| Crystal | Symmetry | Case | Method | Remark | Density of states within about 0.2 eV of the Fermi level [states/eV per atom] |
|---|---|---|---|---|---|
| rhombohedral ScRh4Ga3(10-10) slab | No. 166 | 3.7 Å thick film | HSE | doubtful | 0.441 |
| SrLa5Ag6 | - | (010) surface slab, roughly 8 Å in thickness, a {110} face of the cubic parent, outermost silver substituted with gold | HSE | - | 0.746 |
| orthorhombic HfPt3Pd4(010) slab | No. 71 | 4.0 Å thick film | TM | doubtful | 0.926 |
| AgSn | I4/m | (100) surface, 10.6 Å film | GAM | - | 0.463 |